Calculated properties

When subsurface C_i in IrSi(011) (Si termination) (axes b < a < c, 1.3 C atoms/nm², most stable site 2.15 to 4.3 Å deep) is calculated with RPBE on rescaled rev-vdW-DF2 geometries (remark: the same calculation in rev-vdW-DF2 missed its lab check on pure metals; a whole plane shifted sideways, so it may depend on the slab's size), the E_abs (C reference: CH4(g) − 2 H2(g), exothermic if < 0) is 3.69 eV and the relative energy vs. surface C is 0.65 eV.

We ran r²SCAN+rVV10 on rescaled rev-vdW-DF2 geometries on subsurface hydrogen occupying an interstitial position in Cu(100) (energetically most favourable site 2.15–4.3 Å into the slab, at 1.7 H atoms per square nanometre) (remark: the same calculation in rev-vdW-DF2 missed its lab check on pure metals) and found that its ΔE_abs for ½ H2(g) → H(abs) (exothermic negative) is 0.40 eV and its relative energy vs. surface H is 0.65 eV.